| crystal | system | method | remark | infrared intensity (per cell, field normal to the surface) [km/mol] |
|---|---|---|---|---|
| low-cristobalite SiO2(101) (single-silanol coverage: 4.9 nm⁻²) | band of the symmetric Si-C stretch of CH3 bonded to Si (mixed with the symmetric Si-O stretch of O bonded to two Si; one mode per cell) at the reacting site before the step O-SiMe3* + Al2Me6 → O-Al2Me5* + SiMe4 (earlier: SiMe3(NMe2) binds at O-H and loses NMe2 as HNMe2), in-plane cell area of 1.6 nm² | r2SCAN+rVV10 | not checked against measurements; less sure, as it couples to atoms that were held | 7.0 |